Simulation summary

r²SCAN predicts that Hf2TiAl (Pmma) has an average QTAIM charge of Hf of 0.50 e, an average QTAIM charge of Ti of -0.24 e and an average QTAIM charge of Al of -0.76 e.

r²SCAN gives SrPd4Ga2 (P42/mnm) a shortest Pd–Ga bond length of 2.55 Å and a shortest Sr–Ga bond length of 3.07 Å.